Simulation summary

When cleavage through a sheet of interstitial H in the (10-10) plane of Si$_{3}$N$_{4}$ (P6$_{3}$/m, No. 176) (β-Si$_{3}$N$_{4}$ prototype, Γ_H = 4.53 nm⁻² or 1 per primitive cell of the fracture plane, cell charge q = 0, fracture through the 1.24 Å interlayer gap, two Si-terminated faces) is calculated with HSE06 on r²SCAN geometries (remark: not checked against measurements; may depend on the slab's thickness), the segregation energy per H atom from the bulk to the relaxed fracture surface (negative for an embrittler) is -3.65 eV, the relaxed (W$_{sep}$ − W$_{sep}$,pure)/W$_{sep}$,pure is -55.0 % and the relaxed W$_{sep}$ (total for the two surfaces) is 2.17 J/m².

When cleavage through a sheet of interstitial H in the (111) plane of Ir (Fm-3m, No. 225) (H areal density 5.21 nm⁻², i.e. 1 per 3 in-plane primitive cells, uncharged cell, interlayer spacing 2.22 Å at the cut) is calculated with RPBE on rescaled r²SCAN geometries, the segregation energy per H atom from the bulk to the relaxed fracture surface (negative for an embrittler) is -1.48 eV and the relaxed (W$_{sep}$ − W$_{sep}$,pure)/W$_{sep}$,pure is -29.0 %.

When cleavage through a sheet of interstitial H in the (100) plane of TiN (Fm-3m, No. 225) (H coverage 2.79 nm⁻², i.e. 1 per 4 surface primitive cells, neutral supercell, 2.12 Å interplanar spacing at the cut, both fracture faces terminated by Ti and N) is calculated with r²SCAN+rVV10 on r²SCAN geometries (remark: not checked against measurements), the segregation energy per H atom from the bulk to the relaxed fracture surface (negative for an embrittler) is -2.22 eV, the relaxed (W$_{sep}$ − W$_{sep}$,pure)/W$_{sep}$,pure is -27.8 % and the relaxed W$_{sep}$ (total for the two surfaces) is 2.58 J/m².

When cleavage through a sheet of interstitial H in the (0001) plane of Ru (P6$_{3}$/mmc, No. 194) (H areal density 5.26 nm⁻², i.e. 1 per 3 in-plane primitive cells, uncharged cell, interlayer spacing 2.13 Å at the cut) is calculated with r2SCAN, the segregation energy per H atom from the bulk to the relaxed fracture surface (negative for an embrittler) is -1.04 eV and the relaxed (W$_{sep}$ − W$_{sep}$,pure)/W$_{sep}$,pure is -15.3 %.

We ran r²SCAN+rVV10 on r²SCAN geometries on cleavage through a sheet of interstitial H in the (111) plane of Rh (Fm-3m, No. 225) (15.99 H atoms/nm² (1 per primitive in-plane cell), charge-neutral supercell, cleaved between atomic layers 2.19 Å apart) and found that its segregation energy per H atom from the bulk to the relaxed fracture surface (negative for an embrittler) is -0.79 eV and its relaxed (W$_{sep}$ − W$_{sep}$,pure)/W$_{sep}$,pure is -38.0 %.